First-principles data

Formula  Space group  Case  Method  Remark  Result
HfZrO<sub>4</sub>  Pc  hafnium-site lanthanum, polar orthorhombic phase, Hf and Zr in alternate (001) planes, charge +1, spin 1, about C1 symmetry, nucleus: Zr with 7 O at 2.03 to 2.28 Å, 8.3 Å from the atom with the most spin  HSE06  a lower, rearranged state exists; the defect's images may have set the spin's place  quadrupole interaction constant eQV_zz/h for zirconium-91 23.9 MHz; asymmetry parameter η 0.54; local spin population from Voronoi analysis 0.008 electrons; spin-up minus spin-down s occupation in the atom's PAW sphere 0.002 electrons; spin-up minus spin-down p occupation in the atom's PAW sphere 0.003 electrons; d-projected spin magnetization within the atom's PAW sphere 0.002 electrons
m-ZrO<sub>2</sub>  -  oxygen-site tellurium, charge -1, spin 1/2, on the O site with 3 Zr at a mean 2.09 Å, about C1 symmetry, nucleus: Zr with 6 O at 2.11 to 2.26 Å and 1 Te at 2.60 Å, with the most spin  HSE06  not checked against measurements  quadrupole interaction constant eQV_zz/h for zirconium-91 -44.0 MHz; asymmetry parameter η 0.60